Calculated properties

Formula; Symmetry; lab value; Functional; Remark; Result
La2In3SnTe6; C2/m; -; r²SCAN+rVV10; -; density of states at the Fermi level 0.38 per eV per atom
MgSe; Pmmn; MgSe (zincblende, F-43m): band gap = 4.0 eV; r²SCAN+rVV10; -; computed band-gap energy 3.2 eV
BiBaSb; Cmcm; -; r²SCAN+rVV10; -; average interband contribution to Im(ε) in the 800–2500 nm range 18
AlBiSe2; C2/c; -; r²SCAN+rVV10; -; "nearest-neighbour Al–Se distance 2.51 Å; nearest-neighbour Bi–Se distance 2.90 Å"
SnO2; I4/m; -; r²SCAN; -; "conduction-band density-of-states effective mass 0.32 m0; 300 K effective density of conduction-band states N_C 4.5e+18 cm^-3; energy offset of the second conduction band from the first 2.87 eV; hole mass 14 m0; valence-band density-of-states effective mass 14 m0; effective density of states in the valence band at 300 K 1.3e+21 cm^-3"
C10H8FeN4O2; P-1; -; r²SCAN+rVV10; -; energy separation between the two highest valence bands 0.00 eV
Ru4LaP4; P4/mmm; -; r²SCAN; -; "plasma frequency 2.81 eV; root-mean-square Fermi velocity 3.47 ×10⁵ m/s; bulk resistivity × electron mean free path 23.2 ×10⁻¹⁶ Ω m²; minimum unscreened plasma frequency 2.50 eV; largest principal value of ω_p 2.95 eV; electrical resistivity times electron mean free path (ρ·λ) for transport along the best axis 21.5 ×10⁻¹⁶ Ω m²"
TlSn2Cl6; C2/m; -; r²SCAN+rVV10; -; computed band-gap energy 0.0 eV
Ti2TaMn3; P4/mmm; -; r²SCAN; metallic, and in good metals electrons carry most of the heat; "bulk-to-shear modulus ratio 1.65; longitudinal wave velocity 5.33 km s⁻¹; transverse speed of sound 3.09 km s⁻¹; average sound speed v_avg 3.43 km s⁻¹; Θ_D 424 K; minimum lattice thermal conductivity 1.1 W m-1 K-1"
Ni2YGe; P6_3/mmc; -; r²SCAN; -; "unscreened free-carrier plasma energy ħω_p 5.25 eV; lowest principal unscreened plasma frequency 4.12 eV; ħω of the lowest plasmon 14.68 eV; quasi-static Q_LSPR (−ε_1/ε_2) at 633 nm 0.10; percentage of solar radiation absorbed by an opaque slab 42 %; visible light transmittance of a 10 nm film 38 %"
Ba3PbV4O14; P-1; -; r²SCAN; -; "V_zz(Pb) -18.7 ×10²¹ V/m²; asymmetry parameter η of the Pb EFG tensor 0.90"
YbThP2O8; C2; -; r²SCAN; -; "Yb 5d orbital occupancy per atom 0.7; mean energy of the filled ytterbium 5d states measured from the valence band edge -8.00 eV; Yb 4f orbital occupancy per atom 13.9; mean energy of the filled ytterbium 4f states measured from the valence band edge -0.12 eV; Th 6d orbital occupancy per atom 1.2; mean energy of the filled thorium 6d states measured from the valence band edge -8.81 eV"
In3Sc4Si; Pmm2; -; r²SCAN; -; "unscreened free-carrier plasma energy ħω_p 3.12 eV; lowest principal unscreened plasma frequency 2.40 eV; ħω of the lowest plasmon 13.11 eV; percentage of solar radiation absorbed by an opaque slab 50 %; visible light transmittance of a 10 nm film 31 %; spectral extent of optical hyperbolicity 0.00 eV"
RuMn3Y2Si4; P-4m2; -; r²SCAN; -; cell volume per atom 17 Å3/atom
cubic double perovskite ReZnBa2O6; -; -; HSE06; -; computed minimum direct band gap 1.37 eV
AlBa2AsSe5; Pnma; -; r²SCAN+rVV10; -; "hull distance 0.0 meV atom⁻¹; atomisation energy per atom 4.23 eV atom⁻¹; ρ 4.86 g cm⁻³"